PBEsol predicts that the (110) surface of Fe2PtNi (space group Pmmm) (8.5 Å film) has a γ_surf of 2.23 J/m^2. HSE06+D3(BJ)-ATM gives Nb2Br5Cl3 (space group Cm) a computed E_gap of 1.79 eV. r²SCAN predicts that the (100) face of Ag-Cu-In compound AgCuIn4 (space group I422) (10.2 Å film) has a γ_surf of 0.59 J/m^2. PET-OMat-S (machine-learned potential) predicts that Al-site Fe (FeAl) in zincblende aluminium nitride (1 in 27) has an energy of substitution of 4.10 eV. PBEsol gives SnSi2GeO8 (space group P-1) a vL (polycrystal) of 8.854 km/s, a polycrystalline transverse sound velocity of 5.112 km/s and a Debye temperature (elastic) of 805.5 K. r2SCAN+D3(BJ) gives MgSiAs2O8 (space group Amm2) a computed largest energy gap near the Fermi level of 2.888 eV and a computed ε(lowest unoccupied) − ε(highest occupied) of 2.888 eV. revPBE predicts that Li2TiO3 (lithium metatitanate) (space group C2/c) (remark: doubtful: it includes the strain energy of another functional's geometry) has a formation enthalpy of -2.55 eV per atom. In experiments on Li2TiO3 (A), the formation enthalpy is -1670.7 kJ/mol (298 K). PBEsol predicts that alpha-CTa2(11-20) surface (4.6 Å film) has a γ_surf of 3.71 J/m^2. PBE+D4 predicts that a neutral In-on-Ga antisite defect (InGa) (site 2 of 5) in In3Ga5Te3Se5 (space group P3m1) (48-atom cell, from the pure elements) (remark: doubtful: it includes the strain energy of another functional's geometry) has an E_f of 0.08 eV. PBEsol predicts that SnSiGe2 (space group Pmn2_1) has a lattice parameter a of 4.106 Å, a cell length b of 8.237 Å, a cell length c of 5.816 Å, a crystallographic density Dx of 4.931 g/cm³, a mean nearest-neighbour distance of 2.449 Å and a smallest separation between two non-hydrogen atoms of 2.391 Å. AM05 gives the (100) face of NiZrP2 (nickel zirconium phosphide) (space group P4/nmm) (7.2 Å film) an electronic DOS in a window of about ±0.2 eV centered on the Fermi energy of 0.653 states/eV per atom. PET-OMat-S (machine-learned potential) predicts that m-hafnium(IV) oxide(001) surface (7.8 Å film) has a γ_surf of 1.28 J/m^2.